HfSeTe (Cm), I-on-Te substitution (I<sub>Te</sub>) (site 4 of 5), 1 in 10 | TM (remark: doubtful: it includes the strain energy of another functional's geometry) | substitutional energy -0.38 eV